DFT-r2SCAN predicts that orthorhombic Hf2NbTl in Cmcm, no. 63 has a density of 13.05 g/cm³, an energy above competing phases of 41 meV/atom, a cohesive energy of 5.32 eV/atom and a states at Fermi level of 0.88 per eV per atom.
r2SCAN+U+rVV10 predicts that double perovskite Ba2NiWO6 has a largest atomic moment of 1.73 μB, a magnetisation of 0.00 T and a lead of parallel spins over the best other order of -12 meV per magnetic atom. Measurements on it find an ordered moment of 2.3 μB (perovskite, for Ni, neutron diffraction).
DFT-r2SCAN gives monoclinic Ba2Cd(BO3)2 in C2/m, no. 12 a depth of the self-trapped hole's level of 1.84 eV and a hole self-trapping energy of 0.644 eV.
DFT-r2SCAN gives double perovskite La2CoIrO6 a volume of 12.4 Å³ per atom.
r2SCAN+D4 predicts that monoclinic TiSe3 in P2_1/m, no. 11 has an exfoliation energy of 18.2 meV/Å² and an exfoliation energy without the dispersion term of 5.69 meV/Å².
DFT-r2SCAN predicts that famatinite-type Cu3AsSe4 has a bulk modulus of 69 GPa.
DFT-r2SCAN gives KAsO3 in P212121 a calculated least direct gap of 4.16 eV.
DFT-r2SCAN gives the (13-1) surface plane of monoclinic Ni7Pt5 in P2, no. 3 (remark: on the second side of (13−1), nearest to Pt) a barrier to splitting adsorbed H2S in r2SCAN of 0.08 eV and a transition-state energy for splitting H2S in r2SCAN of -0.639 eV.
DFT-r2SCAN gives Cu6Zn3Si in P21/m a density of 8.25 g/cm³, an energy above competing phases of 49 meV/atom, a cohesive energy of 3.30 eV/atom and a states at Fermi level of 0.26 per eV per atom.
DFT-HSE06 gives orthorhombic CdBe2Se3 in Cmc2_1, no. 36 a volume of 20.2 Å³ per atom.
r2SCAN+U gives monoclinic MgNiSi2O6 in C2/c, no. 15 a calculated least direct gap of 4.65 eV.
r2SCAN+D4 gives orthorhombic BiAsTe3 in Pnma, no. 62 an energy of formation of -0.09 eV per atom.
DFT-r2SCAN gives the (011) surface plane of orthorhombic Tb3Cu4Sn2Ge2 in Immm, no. 71 (remark: on (011), C next to Tb, H to Ge and Tb) a barrier to splitting gaseous CH4 in r2SCAN of 0.985 eV, a barrier to splitting adsorbed CH4 in r2SCAN of 1.29 eV, a transition-state energy for splitting CH4 in r2SCAN of 0.99 eV and an energy of CH4's fragments side by side in r2SCAN of 0.61 eV.
r2SCAN+rVV10 gives tetragonal BaCa3Ti4O12 in I4mm, no. 107 a density of 4.46 g/cm³, an energy above competing phases of 50 meV/atom and a cohesive energy of 6.59 eV/atom.
HSE06+D3 gives tetragonal AgMg2AlTe4 in I-42m, no. 121 a calculated least direct gap of 2.86 eV, a calculated band gap with spin-orbit coupling of 2.63 eV, a density of 4.71 g/cm³ and an energy above competing phases of 39 meV/atom.
DFT-r2SCAN predicts that interstitial S in HfZr5N5 in C2/m (remark: with one N atom pushed out of its site, with the framework broken) has a binding energy of one added S atom of 1.46 eV.
DFT-HSE06 gives BiAl(BO3)2 in C2 a calculated least direct gap of 6.03 eV.
the study of doping limits (r2SCAN+rVV10, against HSE06's band edges) predicts that ZnBeTe2 in P-4m2 has a n-type doping limit below the conduction-band bottom of 0.81 eV and a p-type doping limit above the valence-band top of -0.80 eV.
DFT-HSE06 gives trigonal Bi3AuSe2 in P-3m1, no. 164 a calculated band gap of 0.00 eV.
G0W0 with spin-orbit coupling gives tetragonal Hg2SiTe4 in I-4, no. 82 a calculated band gap of 1.14 eV.
r2SCAN+rVV10 gives cubic Mg2Ni6B in Fm-3m, no. 225 an elongation of the equilibrium shape of 1, a flatness of the equilibrium shape of 1, a mean surface energy of the equilibrium shape of 2.438 J/m², a formation energy of a 5 nm particle of -0.008 eV per atom and a sphericity of the equilibrium shape of 0.97.
DFT-r2SCAN predicts that hexagonal Ta5Si3O in P6_3/mcm, no. 193 has a volume of 14.3 Å³ per atom.
DFT-r2SCAN predicts that rhombohedral Pb6IrO12 in R-3, no. 148 has an energy of formation of -1.00 eV per atom.
DFT-r2SCAN predicts that O3-NaScO2 in R-3m has a density of 3.54 g/cm³ and an energy above competing phases of -194 meV/atom.